Simulation summary

## Br2 on Ru(0001) precovered with 0.25 ML O in hcp sites, (2×2) cell, coverage 0.99 per nm², reacted: split into 2 × Br (on Ru), 1 Br-Br bond opened
r2SCAN+rVV10 results
remark: not checked against measurements
reactive adsorption energy from the gas (negative if exothermic): -4.32 eV

## polar Pca2_1 Hf0.5Zr0.5O2(001) slab between the (110) faces of two molybdenum electrodes shorted together, 8 cation planes thick, ordered alloy, bcc Mo strained to fit the film, abrupt single-domain model, polarization counted from cubic fluorite, with 1/2 O removed for each outermost cation at its top interface, polarized away from the top interface, at the interface that the polarization points away from
r2SCAN+rVV10 results
remark: not checked against measurements
areal density of contacts from the film's Zr to the electrode's Mo: 12.6 per nm²
shortest length of contacts from the film's Zr to the electrode's Mo: 2.94 Å
mean length of contacts from the film's Zr to the electrode's Mo: 3.26 Å